Computed values

Task: estimate the r2SCAN + Boltzmann transport result for Al-terminated D022 Al3Ti(101) with a flat, clean surface (cut with its top layer 0.87 Å above the next (Al) layer, termination variant 1, primitive surface cell) (remark: this method missed its lab check on pure metals).
Answer: 1 - p (0 for a specular surface) 0.360, one surface's contribution to (ρ − ρ_0)d in a thick film, averaged over all current directions 10.89 μΩ cm nm, Δρ·d per surface, thick-film limit, I ∥ [010] 10.31 μΩ cm nm, Δρ·d per surface, thick-film limit, I ∥ [10-1] 11.45 μΩ cm nm, pre-relaxation diffuseness 1 - p of electron scattering (0 if perfectly specular) 0.393 and thickness-normalised excess resistivity Δρ·d for one surface of a thick film, 100% diffuse scattering 30.28 μΩ cm nm

Task: estimate the LAK + Boltzmann transport result for Al/Cu-terminated Pmmn Cu3Al(010) with a flat, clean surface (primitive surface cell, with the a axis shorter than b) (remark: the same calculation in r2SCAN missed its lab check on pure metals).
Answer: 1 - p (0 for a specular surface) 0.129, one surface's contribution to (ρ − ρ_0)d in a thick film, averaged over all current directions 1.81 μΩ cm nm, Δρ·d per surface, thick-film limit, I ∥ [100] 1.18 μΩ cm nm, Δρ·d per surface, thick-film limit, I ∥ [001] 2.45 μΩ cm nm, pre-relaxation diffuseness 1 - p of electron scattering (0 if perfectly specular) 0.126 and thickness-normalised excess resistivity Δρ·d for one surface of a thick film, 100% diffuse scattering 14.00 μΩ cm nm

Task: estimate the PBEsol + Boltzmann transport result for Si-adsorbed fcc Cu(110), 1 Si atom per simulation cell (slab supercell with a 108 Å² surface area per side) (remark: the same calculation in r2SCAN missed its lab check).
Answer: 1 - p (0 for a specular surface) 0.442, one surface's contribution to (ρ − ρ_0)d in a thick film, averaged over all current directions 5.80 μΩ cm nm, Δρ·d per surface, thick-film limit, I ∥ [1-10] 5.01 μΩ cm nm, Δρ·d per surface, thick-film limit, I ∥ [001] 6.58 μΩ cm nm, σ_d (diffuse scattering, per defect) 35.9 Å² and increase in ρt over the clean surface, normalized to 1 defect per nm² 4.70 μΩ cm nm

Task: estimate the PBEsol + Boltzmann transport result for Pnma Rh2Si(010) with one adsorbed F atom per cell (slab supercell with a 80 Å² surface area per side) (remark: the same calculation in r2SCAN missed its lab check on pure metals; a wider cell would probably scatter more).
Answer: 1 - p (0 for a specular surface) 0.622, one surface's contribution to (ρ − ρ_0)d in a thick film, averaged over all current directions 14.14 μΩ cm nm, Δρ·d per surface, thick-film limit, I ∥ [100] 19.10 μΩ cm nm, Δρ·d per surface, thick-film limit, I ∥ [001] 9.20 μΩ cm nm, σ_d (diffuse scattering, per defect) 15.2 Å² and increase in ρt over the clean surface, normalized to 1 defect per nm² 3.44 μΩ cm nm

Task: estimate the r2SCAN + Boltzmann transport result for Mo-terminated A15 Mo3Si(110) with a flat, clean surface (cut with its top layer 0.86 Å above the next (Mo) layer, termination variant 1, primitive surface cell) (remark: this method missed its lab check on pure metals).
Answer: 1 - p (0 for a specular surface) 0.333, one surface's contribution to (ρ − ρ_0)d in a thick film, averaged over all current directions 5.70 μΩ cm nm, Δρ·d per surface, thick-film limit, I ∥ [001] 2.62 μΩ cm nm, Δρ·d per surface, thick-film limit, I ∥ [1-10] 8.78 μΩ cm nm, pre-relaxation diffuseness 1 - p of electron scattering (0 if perfectly specular) 0.373 and thickness-normalised excess resistivity Δρ·d for one surface of a thick film, 100% diffuse scattering 17.12 μΩ cm nm

Task: estimate the LAK + Boltzmann transport result for clean Ru2Al3(110) surface (Os2Al3-type structure) (slab supercell with a 155 Å² surface area per side) (remark: the same calculation in r2SCAN missed its lab check on pure metals).
Answer: 1 - p (0 for a specular surface) 0.407, one surface's contribution to (ρ − ρ_0)d in a thick film, averaged over all current directions 20.90 μΩ cm nm, Δρ·d per surface, thick-film limit, I ∥ [1-10] 14.03 μΩ cm nm, Δρ·d per surface, thick-film limit, I ∥ [001] 27.78 μΩ cm nm, pre-relaxation diffuseness 1 - p of electron scattering (0 if perfectly specular) 0.424 and thickness-normalised excess resistivity Δρ·d for one surface of a thick film, 100% diffuse scattering 51.29 μΩ cm nm

Q: What does PBEsol + Boltzmann transport give for Al* on hcp Ru(11-20), one adsorbate per cell (slab supercell with a 80 Å² surface area per side) (remark: the same calculation in r2SCAN missed its lab check)?
A: The 1 - p (0 for a specular surface) is 0.704, the one surface's contribution to (ρ − ρ_0)d in a thick film, averaged over all current directions is 5.44 μΩ cm nm, the Δρ·d per surface, thick-film limit, I ∥ [0001] is 2.77 μΩ cm nm, the Δρ·d per surface, thick-film limit, I ∥ [1-100] is 8.13 μΩ cm nm, the σ_d (diffuse scattering, per defect) is 6.9 Å² and the increase in ρt over the clean surface, normalized to 1 defect per nm² is 0.54 μΩ cm nm.

Task: estimate the r2SCAN + Boltzmann transport result for D022 Al3Nb(112) with a flat, clean surface (smallest surface unit cell) (remark: this method missed its lab check on pure metals).
Answer: 1 - p (0 for a specular surface) 0.693, one surface's contribution to (ρ − ρ_0)d in a thick film, averaged over all current directions 110.66 μΩ cm nm, Δρ·d per surface, thick-film limit, I ∥ [11-1] 165.72 μΩ cm nm, Δρ·d per surface, thick-film limit, I ∥ [1-10] 56.00 μΩ cm nm, pre-relaxation diffuseness 1 - p of electron scattering (0 if perfectly specular) 0.683 and thickness-normalised excess resistivity Δρ·d for one surface of a thick film, 100% diffuse scattering 159.58 μΩ cm nm

Q: What does LAK + Boltzmann transport give for pristine, atomically flat Rh(211) surface of fcc Rh (smallest surface unit cell) (remark: the same calculation in r2SCAN missed its lab check)?
A: The 1 - p (0 for a specular surface) is 0.828, the one surface's contribution to (ρ − ρ_0)d in a thick film, averaged over all current directions is 4.84 μΩ cm nm, the Δρ·d per surface, thick-film limit, I ∥ [01-1] is 4.06 μΩ cm nm, the Δρ·d per surface, thick-film limit, I ∥ [1-1-1] is 5.63 μΩ cm nm, the pre-relaxation diffuseness 1 - p of electron scattering (0 if perfectly specular) is 0.807 and the thickness-normalised excess resistivity Δρ·d for one surface of a thick film, 100% diffuse scattering is 5.85 μΩ cm nm.

Task: estimate the PBEsol + Boltzmann transport result for C/NiAl(110), CsCl-type substrate, one adsorbed C atom per cell (slab supercell with a 93 Å² surface area per side) (remark: the same calculation in r2SCAN missed its lab check on pure metals).
Answer: 1 - p (0 for a specular surface) 0.612, one surface's contribution to (ρ − ρ_0)d in a thick film, averaged over all current directions 8.43 μΩ cm nm, Δρ·d per surface, thick-film limit, I ∥ [001] 4.56 μΩ cm nm, Δρ·d per surface, thick-film limit, I ∥ [1-10] 12.35 μΩ cm nm, σ_d (diffuse scattering, per defect) 39.0 Å² and increase in ρt over the clean surface, normalized to 1 defect per nm² 5.37 μΩ cm nm

Q: What does PBEsol + SOC + Boltzmann transport give for C adsorbed on fluorite-type PtAl2(110) (one atom per surface cell) (slab supercell with a 148 Å² surface area per side) (remark: the same calculation in r2SCAN missed its lab check on pure metals)?
A: The 1 - p (0 for a specular surface) is 0.645, the one surface's contribution to (ρ − ρ_0)d in a thick film, averaged over all current directions is 9.96 μΩ cm nm, the Δρ·d per surface, thick-film limit, I ∥ [1-10] is 10.13 μΩ cm nm, the Δρ·d per surface, thick-film limit, I ∥ [001] is 9.78 μΩ cm nm, the σ_d (diffuse scattering, per defect) is 44.7 Å² and the increase in ρt over the clean surface, normalized to 1 defect per nm² is 6.90 μΩ cm nm.

Task: estimate the PBEsol + Boltzmann transport result for Pd/Si-terminated Fe2P-type Pd2Si(0001) roughened by a half-monolayer strip of its own atoms between two straight steps (cut with its top layer 1.75 Å above the next (Pd/Si) layer, termination variant 1, steps about 11.2 Å apart, 145 Å² surface cell) (remark: the same calculation in r2SCAN missed its lab check on pure metals).
Answer: 1 - p (0 for a specular surface) 0.573, one surface's contribution to (ρ − ρ_0)d in a thick film, averaged over all current directions 29.70 μΩ cm nm, (ρ − ρ_bulk)·t per surface of a thick film (current along [11-20], ∥ steps) 20.20 μΩ cm nm and thick-film resistivity increase times thickness per surface for current along [1-100], perpendicular to the steps 39.08 μΩ cm nm

Task: estimate the PBEsol + SOC + Boltzmann transport result for bcc W(110) under a thin melt-quenched Ta layer (layer of 28 atoms per nm², mean of 2 samples, 114 Å² surface cell) (remark: the same calculation in r2SCAN missed its lab check; a learned potential made the layer; so thin a layer can crystallize, which makes the result depend on the cell; the samples are probably one ordered structure).
Answer: 1 - p (0 for a specular surface) 0.036, one surface's contribution to (ρ − ρ_0)d in a thick film, averaged over all current directions 0.57 μΩ cm nm, Δρ·d per surface, thick-film limit, I ∥ [001] 0.22 μΩ cm nm and Δρ·d per surface, thick-film limit, I ∥ [1-10] 0.93 μΩ cm nm

Task: estimate the LAK + Boltzmann transport result for atomic titanium on the aluminum-terminated (110) facet of the CuAl2 θ phase (one adatom per cell) (cut with its top layer 1.35 Å above the next (Al) layer, termination variant 1, 163 Å² surface cell) (remark: the same calculation in r2SCAN missed its lab check on pure metals).
Answer: 1 - p (0 for a specular surface) 0.581, one surface's contribution to (ρ − ρ_0)d in a thick film, averaged over all current directions 7.81 μΩ cm nm, Δρ·d per surface, thick-film limit, I ∥ [001] 6.81 μΩ cm nm, Δρ·d per surface, thick-film limit, I ∥ [1-10] 8.81 μΩ cm nm, σ_d (diffuse scattering, per defect) 31.0 Å² and increase in ρt over the clean surface, normalized to 1 defect per nm² 4.16 μΩ cm nm

Q: What does PBEsol + Boltzmann transport give for L10 TiAl(111) with one adsorbed F atom per cell (111 Å² surface cell) (remark: the same calculation in r2SCAN missed its lab check on pure metals)?
A: The 1 - p (0 for a specular surface) is 0.872, the one surface's contribution to (ρ − ρ_0)d in a thick film, averaged over all current directions is 15.49 μΩ cm nm, the Δρ·d per surface, thick-film limit, I ∥ [1-10] is 12.41 μΩ cm nm, the Δρ·d per surface, thick-film limit, I ∥ [11-2] is 18.57 μΩ cm nm, the σ_d (diffuse scattering, per defect) is 3.1 Å² and the increase in ρt over the clean surface, normalized to 1 defect per nm² is 0.54 μΩ cm nm.

Q: What does r2SCAN + Boltzmann transport give for fluorite AuAl2(110) roughened by 0.5 monolayer of its own atoms on random lattice sites (average of 2 samples, 153 Å² surface supercell) (remark: this method missed its lab check on pure metals; the bare face reconstructs in this cell)?
A: The 1 - p (0 for a specular surface) is 0.805, the one surface's contribution to (ρ − ρ_0)d in a thick film, averaged over all current directions is 14.29 μΩ cm nm, the Δρ·d per surface, thick-film limit, I ∥ [1-10] is 14.38 μΩ cm nm and the Δρ·d per surface, thick-film limit, I ∥ [001] is 14.20 μΩ cm nm.